{"formula": "cubic BAs", "sg": "F-43m, No. 216", "case": "under (110)[1-10] shear, all other stress components relaxed", "xc": "r2SCAN", "length of the most stretched B–As bond at 0% shear strain [Å]": 2.072, "length of the most stretched B–As bond at 1.4% shear strain [Å]": 2.073, "length of the most stretched B–As bond at 3.5% shear strain [Å]": 2.073, "length of the most stretched B–As bond at 7% shear strain [Å]": 2.076, "length of the most stretched B–As bond at 10.5% shear strain [Å]": 2.080, "length of the most stretched B–As bond at 14% shear strain [Å]": 2.085}
{"formula": "bare GaN(10-10)", "case": "band of the umbrella of CH3 bonded to N (mixed with the antisymmetric deformation of CH3 bonded to N; antisymmetric deformation of CH3 bonded to Si; the higher in wavenumber of 2 such; one mode per cell) at the reacting site after the step SiMe3(NMe2) → SiMe3* + NMe2*, 1.0 nm² cell", "xc": "PBEsol", "remark": "the product may have lower forms", "harmonic vibrational frequency [cm⁻¹]": 1379}
{"formula": "the reaction Co(acac)3* → Co(CH3C(O)CHC(CH2)O)(acac)2* + H* on Si-terminated CoSi2(111) precovered with 4.0 CH3 per nm²", "case": "1.49 nm² cell, acac: acetylacetonate", "xc": "rev-vdW-DF2", "remark": "this method missed its lab check on clean surfaces' barriers", "activation energy from the adsorbed reactant [eV]": 1.28, "Ea,app (from the gas-phase reactant) [eV]": 0.53}
{"formula": "the reaction TaI5* → TaI4* + I* on Si-terminated TaSi2(10-12) precovered with 6.5 I per nm²", "case": "1.53 nm² cell", "xc": "harmonic transition-state theory on optB88-vdW//rev-vdW-DF2", "remark": "the same calculation in rev-vdW-DF2 missed its lab check on clean surfaces' barriers; the surface itself rearranges; the search may have missed a lower arrangement of the layer; the barrier may be too low, as DFT didn't follow the whole path; may be too fast, as any rise to the separated fragments isn't counted", "base-10 logarithm of the reaction probability per incident gas molecule at 300 °C, if not blocked by the layer": -7.6}
{"formula": "amorphous Al₂O₃ with a surface OH density of 7.2 nm⁻²", "case": "surface Al atom (bonded to 4 O, and to N of the adsorbate; 1.7 Å below the adsorbate-free surface's top heavy atom) beside intact adsorbed Mo(NtBu)2(NMe2)2, surface concentration Γ = 0.45 nm⁻²", "xc": "PBEsol ΔSCF on r2SCAN+rVV10 geometries", "remark": "its lab check passed, but had no case like this; one small patch, and a learned potential made the glass; the surface is metastable, as it has a lower form; its calibration, in a metal, may not carry over; at best metastable, as a reacted form is lower; a bond of the surface opens", "Al 2p3/2 binding energy (referenced to the vacuum level of the adsorbate-free surface, calibrated to one measured line) [eV]": 79.28}
{"formula": "hydrogenated amorphous silicon carbide (a-SiC:H, 42 at.% H, Si₄₀C₄₄H₆₀ cell)", "case": "reaction Si-Si + H2S → Si-SH + H-Si of one molecule with one Si-Si bond, at one 2.39 Å bond picked for a low product, with the attacked Si bonded to 2 C and 2 Si, and the leaving Si to 1 H, 2 C and 1 Si at angles of 98°, 116° and 116° to the bond, with the molecule beside it, before it reacts", "xc": "r2SCAN+rVV10", "remark": "the glass is a bond-switching model", "partial charge of the attacked silicon from Bader analysis [e]": 1.68, "atoms-in-molecules (AIM) net charge of the leaving silicon [e]": 1.98, "Bader charge of the sulfur from the molecule [e]": 0.00, "Bader charge of the transferred hydrogen [e]": -0.03}
{"formula": "a-InGaZnO (In:Ga:Zn = 1:4:1)", "case": "Zn atom (bonded to 4 O; 3.65 Å from the defect) at an O vacancy (charge 0; the missing O was bonded to 3 Ga; nearest metals Ga at 2.2 Å, Ga at 2.3 Å, Ga at 2.3 Å, Zn at 2.8 Å and Ga at 3.1 Å)", "xc": "HSE06 on r2SCAN geometries", "remark": "such values missed their lab check; a learned potential made the glass; includes a lasting rearrangement of the glass", "QCC C_Q for Zn-67 [MHz]": -29.6}
{"formula": "4H-SiC", "sg": "P6₃mc, No. 186", "case": "pair made of a Ti dopant on a Si site and the C self-interstitial, lowest-energy configuration for each charge state", "xc": "HSE06", "remark": "not checked against measurements", "lowest principal value of the elastic dipole tensor for q = +2, EF = E_VBM (positive = expansive) [eV]": 1.1, "intermediate principal double-force moment of the defect (elastic dipole, positive = expansive), charge +2, Fermi level at the top of the valence band [eV]": 27.6, "P1 in the +2 charge state for EF = Ev (elastic dipole principal values ordered P1 ≥ P2 ≥ P3, positive for dilatation of the crystal) [eV]": 33.9}
{"formula": "GaP (F-43m) at a substitutional Se doping level of 3.9×10²⁰ cm⁻³ (P-site dopant fraction x = 1.56%)", "case": "without spin-orbit coupling, periodic arrangement of neutral dopant atoms, undoped bulk r2SCAN cell dimensions", "xc": "LAK on r2SCAN geometries", "remark": "not checked against measurements", "electron Fermi energy (EF − Ec) from the unperturbed host band structure at the same carrier concentration [eV]": 0.138, "DOS(EF) of the pristine host under equivalent rigid-band electron doping [per eV per cm³]": 4.5e+21}
{"formula": "a-InGaZnO (In:Ga:Zn = 3:2:1)", "case": "Ga atom (neighbours O at 1.86, 1.87 and 1.88 Å; H at 1.57 Å; nearest metal Zn at 3.15 Å; 1.57 Å from the defect) at an O vacancy with one H 3.5 Å away (charge -1; as H on metal; the missing O was bonded to 1 Ga and 3 Zn; the metals nearest to the vacant site are Zn at 1.5 Å, Ga at 1.7 Å, Zn at 2.0 Å, In at 3.3 Å and Ga at 3.5 Å)", "xc": "HSE06 ΔSCF on r2SCAN geometries", "remark": "not checked against measurements; a learned potential made the glass; metals trap two of the electrons, and in HSE06 such forms are almost never as stable as charge +1; without the cell's charged background, about 0.2 eV higher per unit of positive charge", "Ga 2p core-level binding energy shift relative to the Ga average in the defect-free film [eV]": -0.24}
{"formula": "subsurface oxygen occupying an interstitial position in Pt(111)", "case": "least tightly bound of 5 adsorbed O per cell (10.6 per nm²), incorporated at its most favorable site 2.15 to 4.3 Å into the slab, with the others kept on the surface", "xc": "rev-vdW-DF2", "remark": "the layer reconstructs the surface, and other reconstructions may be lower; a whole plane shifted sideways, so it may depend on the slab's size; metastable, as a structure with a displaced host atom lies lower", "O vibrational frequency (lowest of three modes, frozen lattice) [cm⁻¹]": 327, "O vibrational frequency (second highest of three modes, frozen lattice) [cm⁻¹]": 358, "wavenumber ν̃ of the highest of three localised oxygen vibrations in a static lattice [cm⁻¹]": 427}
{"formula": "reaction HfH(Cp)* → HfH* + (Cp)* on Hf/N-terminated HfN(100)", "xc": "optB88-vdW//rev-vdW-DF2", "remark": "the same calculation in rev-vdW-DF2 missed its lab check", "activation energy from the adsorbed reactant [eV]": 1.75}
{"formula": "orthorhombic HfO₂", "sg": "Pca2₁, No. 29", "case": "pair made of a N dopant on an O site and a Zr dopant on a Hf site, charge 0, spin 1/2, on the O site with 3 Hf at a mean 2.10 Å, about C1 symmetry, nucleus: Hf with 1 N at 2.10 Å and 6 O at 2.11 to 2.24 Å, 2.1 Å from the atom with the most spin", "xc": "r2SCAN on HSE06 geometries", "remark": "the electron may be partly the host's own", "net spin within the atom's Voronoi cell [electrons]": -0.004}
{"formula": "elementary step SiH₄(ads) + Br(ads) → SiH₃(ads) + HBr(ads) on tetragonal MoSi₂(110) (Mo/Si termination)", "xc": "harmonic transition-state theory on RPBE//rev-vdW-DF2", "log10 of the site-normalized forward rate constant in s⁻¹ at unit coverages, 200 °C": -0.3, "log10 of the site-normalized forward rate constant in s⁻¹ at unit coverages, 300 °C": 2.0, "log10 of the site-normalized forward rate constant in s⁻¹ at unit coverages, 400 °C": 3.6, "log10 of the reverse rate constant in s⁻¹ at 300 °C, per site at unit coverages": 12.3}
{"formula": "pristine Ir(111)", "case": "Cl atom (in Cl4Mo; bonded to Mo) of the adsorbed product of the step MoCl5 → MoCl4* + Cl*, surface concentration Γ = 0.98 nm⁻²", "xc": "r2SCAN ΔSCF on r2SCAN+rVV10 geometries", "remark": "its lab check passed, but had no case like this; the product may have lower forms", "EB(Cl 2p3/2) (EF = 0, calibrated to one experimental line) [eV]": 197.79}
{"formula": "one water molecule incorporated either molecularly or dissociatively (two OH) in amorphous GaZnO of composition Ga:Zn = 1:2", "case": "at a site beside a void where it rests at charge 0 as two hydroxyls, with O bonded to Ga at 1.92 Å, Zn at 2.00 Å, Zn at 2.19 Å, and O bonded to Ga at 1.86 Å, Zn at 1.95 Å", "xc": "r2SCAN", "remark": "a learned potential made the glass; not checked against measurements, and a related check on crystals missed; one site in one model", "energy of two hydroxyls relative to the intact molecule [eV]": -0.22}